Simulation summary

DFT (r2SCAN) run on Mo12V6Nb (#2) finished: mean Bader effective charge QB of Nb = 0.41 e, mean Bader effective charge QB of V = 0.63 e, mean Bader effective charge QB of Mo = -0.35 e
DFT (r2SCAN) run on Na4TeO5 (P-1) finished: mean Bader effective charge QB of Na = 0.87 e, mean Bader effective charge QB of Te = 3.30 e, mean Bader effective charge QB of O = -1.35 e
r2SCAN+rVV10 run on Sn2KSe4 (#8) finished: mean Bader effective charge QB of K = 0.84 e, mean Bader effective charge QB of Sn = 1.17 e, mean Bader effective charge QB of Se = -0.79 e
DFT (r2SCAN) run on Zr3P (#86) finished: mean Bader effective charge QB of Zr = 0.69 e, mean Bader effective charge QB of P = -2.08 e